La2H2Te2SeS (space group Pm) by RPA@r2SCAN (remark: doubtful: it includes the strain energy of another functional's geometry) => mixing enthalpy with respect to Pm LaHTeSe and Pm LaHTeS 13.33 meV/atom